Q: What does r2SCAN on r2SCAN+rVV10 geometries give for a Cl atom (bonded to Si) of intact adsorbed SiCl4 on clean W(110) surface (adsorbed at a surface density of 0.88 × 10¹⁴ per cm²) (remark: at best metastable, as a reacted form is lower)?
A: The Bader charge on Cl in the ground state is -0.72 e.

Task: estimate the r2SCAN on r2SCAN+rVV10 geometries result for a Cl atom (in Cl3Si; bonded to Si; one of 2 alike) of the adsorbed product of the step SiCl4 → SiCl3* + Cl* on clean (1̄11) face of HfO₂ in the monoclinic phase (adsorbed at a surface density of 0.76 × 10¹⁴ per cm²) (remark: the product may have lower forms).
Answer: Bader charge on Cl in the ground state -0.73 e, net Bader charge of the core-ionized chlorine atom, core-hole charge included 0.04 e, Bader electrons gained by the adsorbate upon core-hole creation (overestimates the charge transfer) 0.15 and range of initial-state Cl 2p3/2 core-level shifts among like atoms (max − min) 0.07 eV